bare Mo(110), surface Mo atom (bonded to 10 Mo, and to C of the adsorbate; 0.1 Å above the adsorbate-free surface's top heavy atom; one of 2 alike) beside reacted tricarbonyl(2,3-dimethylbutadiene)ruthenium (split into C8H10O2Ru (on Mo) and CO (on Mo)), coverage 0.89 per nm²
functional: RPBE ΔSCF on r2SCAN+rVV10 geometries
remark: its lab check passed, but had no case like this; other products may be lower
E_B(Mo 3d5/2) (E_F = 0, calibrated to one experimental line): 227.69 eV
Mo 3d5/2 chemical shift referenced to the substrate's own Mo 3d5/2 line: -0.20 eV